Computed values

| Crystal | Space group | Functional | Calculated band gap [eV] |
|---|---|---|---|
| Sr4Ca2SnGeSe8 | C2/m | r²SCAN | 1.94 |
| B5P2Bi2Sb | R3m, no. 160 | LDA | 0.21 |
| HfZrO2Se2 | Pmm2, no. 25 | vdW-DF-cx | 0.75 |
| Ag2CdGeS3Te | P1 | HSE06 | 1.02 |